rVV10 gives Hf2TiSe3Te3 (P3m1) (at 0.5 GPa) a density of states within about 0.2 eV of the Fermi energy of 0.306 states/eV per atom. OFR2 predicts that IrPtCuAl (Pmmm) has a density of states within about 0.2 eV of the Fermi energy of 0.412 states/eV per atom and a ⟨vF⟩ of 4.114 10⁵ m/s. PBEsol gives MgYScAl (F-43m) a wavenumber of the lowest-lying optical phonon at the Brillouin zone centre (negative if imaginary) of 184.7 1/cm, an electron-phonon coupling constant λ of 0.198 and a 300 K electron mean free path of 7.212 nm. r2SCAN+rVV10 gives Nb2Pd3Pt3 (C222) a density of states within about 0.4 eV of the Fermi energy of 0.493 states/eV per atom.